{"compound": "K2Cr2B2O7", "space_group": "P1", "method": "r2SCAN", "largest local spin magnetic moment μ_spin [Bohr magnetons]": 2.950}
{"compound": "Cs2NpCl6", "space_group": "Fm-3m", "method": "PBEsol+SOC", "largest local spin magnetic moment μ_spin [Bohr magnetons]": 2.743, "highest atom-resolved orbital moment mL in absolute value [Bohr magnetons]": 3.868}
{"compound": "ilmenite-type NiTiO3", "system": "P = 12 GPa", "method": "HSE06", "largest local spin magnetic moment μ_spin [Bohr magnetons]": 1.700, "measured": "NiTiO3 (trigonal, R-3) at ambient pressure: ordered moment 2.2 μB (for Ni, 4.2 K)"}
{"compound": "Lu2CoCuO6", "space_group": "R-3", "system": "on the lattice of La2CoCuO6", "method": "HSE06", "largest local spin magnetic moment μ_spin [Bohr magnetons]": 0.905}
{"compound": "Fe2Pt5Ni2Si", "space_group": "P4/mmm", "method": "PBEsol", "largest local spin magnetic moment μ_spin [Bohr magnetons]": 0.562}
{"compound": "Li5RhO4", "space_group": "C2/m", "method": "HSE12s", "largest local spin magnetic moment μ_spin [Bohr magnetons]": 1.590}
{"compound": "NiF3", "space_group": "R-3", "method": "vdW-DF2", "largest local spin magnetic moment μ_spin [Bohr magnetons]": 1.260}
{"compound": "Ba2MnNbO6", "space_group": "Fm-3m", "system": "ferromagnetic (001) planes stacked antiferromagnetically", "method": "HSE06", "largest local spin magnetic moment μ_spin [Bohr magnetons]": 3.730}